Calculated properties

Within r²SCAN+rVV10, a shorted metal/ferroelectric/metal capacitor with a tetragonal BaTiO$_3$ (001) film (space group P4mm) between a SrO-ended SrRuO$_3$(001) bottom contact and an Al(001) top contact (17 cation planes thick, ending in TiO2, cubic perovskite SrRuO3 and fcc Al strained to fit the film, abrupt single-domain model, polarized away from the top interface, planes counted from the interface that the polarization points away from) (remark: not checked against measurements; an electrode reconstructed) is found to have an average atoms-in-molecules (AIM) charge per cation in cation layer 13 of 2.28 e, an average atoms-in-molecules (AIM) charge per cation in cation layer 14 of 1.56 e, an average atoms-in-molecules (AIM) charge per cation in cation layer 15 of 2.28 e, an average atoms-in-molecules (AIM) charge per cation in cation layer 16 of 1.56 e and an average atoms-in-molecules (AIM) charge per cation in cation layer 17 of 2.27 e.